With r2SCAN+rVV10, we obtain for NiIrPS3 in P21 an energy by which the lowest altermagnetic ordering is favored over its best non-AM competitor of 8.8 meV per magnetic atom, an average AM spin splitting of 0.117 eV and a largest altermagnetic band splitting of 0.40 eV.
Calculations on rubidium lithium iron oxide (RbLiFe₂O₄) in #4 with r2SCAN yield an energy by which the lowest altermagnetic ordering is favored over its best non-AM competitor of 84.6 meV per magnetic atom, an average AM spin splitting of 0.016 eV and a largest altermagnetic band splitting of 0.10 eV.
Calculations on LiNbO3-type MnO₃Ti with PBE+U yield an energy by which the lowest altermagnetic ordering is favored over its best non-AM competitor of 0.8 meV per magnetic atom and a largest altermagnetic band splitting of 0.12 eV.
Calculations on potassium cobalt oxide (KCoO₂) in #122 with r2SCAN+U yield an energy by which the lowest altermagnetic ordering is favored over its best non-AM competitor of 62.0 meV per magnetic atom.
Calculations on CoFHO in #31 with r2SCAN yield an energy by which the lowest altermagnetic ordering is favored over its best non-AM competitor of 8.5 meV per magnetic atom, an average AM spin splitting of 0.021 eV and a largest altermagnetic band splitting of 0.19 eV.
With r2SCAN, we obtain for beryllium manganese oxide (BeMnO₂) in #33 an energy by which the lowest altermagnetic ordering is favored over its best non-AM competitor of 32.2 meV per magnetic atom, an average AM spin splitting of 0.013 eV and a largest altermagnetic band splitting of 0.10 eV.
With r2SCAN+rVV10, we obtain for rubidium manganese zinc arsenide (RbMn₂Zn₂As₃) in #99 an energy by which the lowest altermagnetic ordering is favored over its best non-AM competitor of -0.1 meV per magnetic atom, an average AM spin splitting of 0.206 eV and a largest altermagnetic band splitting of 0.91 eV.
Calculations on CuFe2O2F4 in P21/c with r2SCAN yield an energy by which the lowest altermagnetic ordering is favored over its best non-AM competitor of 8.1 meV per magnetic atom, an average AM spin splitting of 0.079 eV and a largest altermagnetic band splitting of 0.31 eV.
Calculations on scandium chromium fluoride (ScCr₂F₇) in #12 with r2SCAN+U yield an energy by which the lowest altermagnetic ordering is favored over its best non-AM competitor of -0.1 meV per magnetic atom, an average AM spin splitting of 0.001 eV and a largest altermagnetic band splitting of 0.03 eV.
Calculations on Cu₂Fe₂S₂SeTe in #5 with PBEsol yield an energy by which the lowest altermagnetic ordering is favored over its best non-AM competitor of 85.2 meV per magnetic atom, an average AM spin splitting of 0.092 eV, a largest altermagnetic band splitting of 0.46 eV and a current spin polarization along the optimal direction of 5 %.
Calculations on FFe₂O₄Si in #15 with PBE+U yield an energy by which the lowest altermagnetic ordering is favored over its best non-AM competitor of 24.5 meV per magnetic atom, an average AM spin splitting of 0.146 eV and a largest altermagnetic band splitting of 0.59 eV.
With PBEsol, we obtain for Cu₂Fe₂S₃Te in #5 an energy by which the lowest altermagnetic ordering is favored over its best non-AM competitor of 78.8 meV per magnetic atom, an average AM spin splitting of 0.093 eV, a largest altermagnetic band splitting of 0.43 eV and a current spin polarization along the optimal direction of 9 %.
With PBE+U, we obtain for SnVCl4 in I212121 an energy by which the lowest altermagnetic ordering is favored over its best non-AM competitor of 0.0 meV per magnetic atom, an average AM spin splitting of 0.078 eV and a largest altermagnetic band splitting of 0.35 eV.
With r2SCAN, we obtain for Na5Mn6Sb4As2 in Cmm2 an energy by which the lowest altermagnetic ordering is favored over its best non-AM competitor of 0.2 meV per magnetic atom, an average AM spin splitting of 0.064 eV, a largest altermagnetic band splitting of 0.29 eV and a current spin polarization along the optimal direction of 36 %.
Calculations on LaCuO3 in R-3c with r2SCAN yield an energy by which the lowest altermagnetic ordering is favored over its best non-AM competitor of 89.8 meV per magnetic atom and a largest altermagnetic band splitting of 0.12 eV.